{"compound": "Ru(OH) adsorbate on Ru(10-11)", "method": "optB88-vdW//rev-vdW-DF2", "remark": "the same calculation in rev-vdW-DF2 missed its lab check", "formation energy (reference species: Ru(s), H2O(g), H2(g)) [eV]": -0.25}